Computed values

According to r2SCAN+rVV10, Sb (single atom) / free-standing pristine 1L 1H-WSe2 (remark: not checked against measurements; assumes that the spin changes freely) has a penetration barrier through the sheet from the landing site of 5.52 eV.
At the r2SCAN+rVV10 level, an Pb adatom on suspended graphene with a double vacancy in which 4 of the edge carbons are substituted by N (remark: not checked against measurements) shows a penetration barrier through the sheet from the landing site of 4.99 eV.
At the r2SCAN+rVV10 level, one tungsten atom on an unsupported, defect-free monolayer of 1T-TiS2 (remark: not checked against measurements; a trap on the path costs more to leave; assumes that the spin changes freely) shows a penetration barrier through the sheet from the landing site of 0.77 eV.
According to r2SCAN+rVV10, Li adatom on a free-standing 1H-MoSe2 monolayer containing a single top-layer Se vacancy (remark: not checked against measurements; the top is a crossing of two electronic states) has a through-sheet diffusion barrier from above, starting at the landing site of 3.65 eV and an E_a for penetration of the sheet from below, from the landing site of 3.34 eV.
At the rev-vdW-DF2 on r2SCAN+rVV10 geometries level, Ca (single atom) / free-standing pristine 1L 1H-MoS2 (remark: not checked against measurements; assumes that the spin changes freely) shows a penetration barrier through the sheet from the landing site of 6.24 eV.
According to rev-vdW-DF2 on r2SCAN+rVV10 geometries, one Na atom on free-standing graphene with a single C vacancy whose 3 rim atoms are replaced by N (remark: not checked against measurements) has a penetration barrier through the sheet from the landing site of 4.36 eV.
According to rev-vdW-DF2 on r2SCAN+rVV10 geometries, Na adatom on a free-standing 1T-ZrS2 monolayer containing a single top-layer S vacancy (remark: not checked against measurements; a trap on the path costs more to leave) has a through-sheet diffusion barrier from above, starting at the landing site of 2.69 eV and an E_a for penetration of the sheet from below, from the landing site of 3.01 eV.
At the HSE06+rVV10 on r2SCAN+rVV10 geometries level, single-atom V on a free-standing graphene monolayer with a C divacancy (remark: not checked against measurements; leaving the opening costs more) shows a penetration barrier through the sheet from the landing site of 0.71 eV.
At the rev-vdW-DF2 on r2SCAN+rVV10 geometries level, one scandium atom on an unsupported, defect-free monolayer of 1T-PtSe2 (remark: not checked against measurements; may not be converged; a trap on the path costs more to leave) shows a penetration barrier through the sheet from the landing site of 0.20 eV.
According to RPBE on r2SCAN+rVV10 geometries, a single rhodium atom on free-standing graphene with a V2(555-777) defect (remark: not checked against measurements) has a penetration barrier through the sheet from the landing site of 3.67 eV.
According to RPBE on r2SCAN+rVV10 geometries, one Y atom on free-standing graphene with a six-atom hole (one ring) whose 6 rim atoms each carry one H (remark: not checked against measurements) has a penetration barrier through the sheet from the landing site of 1.11 eV.
According to rev-vdW-DF2 on r2SCAN+rVV10 geometries, one Mn atom on free-standing monolayer h-BN with a single N vacancy (remark: not checked against measurements; the top is a crossing of two electronic states; assumes that the spin changes freely) has a through-sheet diffusion barrier from above, starting at the landing site of 2.79 eV and an E_a for penetration of the sheet from below, from the landing site of 2.79 eV.
According to r2SCAN+rVV10, single Sn atom on S-deficient freestanding monolayer 1T-HfS2, with a closest pair of S atoms removed from the top and bottom surfaces (remark: not checked against measurements; may not be converged; assumes that the spin changes freely; leaving the opening costs more) has a penetration barrier through the sheet from the landing site of 0.94 eV.
According to r2SCAN+rVV10, one Re atom on free-standing graphene with a four-atom hole (one C and its three neighbours) whose 6 rim atoms each carry one H (remark: not checked against measurements; a trap on the path costs more to leave; assumes that the spin changes freely; leaving the opening costs more) has a penetration barrier through the sheet from the landing site of 0.44 eV.
According to RPBE on r2SCAN+rVV10 geometries, one Co atom on free-standing graphene with a single C vacancy, at 4% biaxial tension (remark: not checked against measurements; leaving the opening costs more) has a penetration barrier through the sheet from the landing site of 1.57 eV.
At the HSE06+rVV10 on r2SCAN+rVV10 geometries level, one indium atom on an unsupported, defect-free monolayer of 1T-ZrS2 (remark: not checked against measurements; may not be converged) shows a penetration barrier through the sheet from the landing site of 5.19 eV.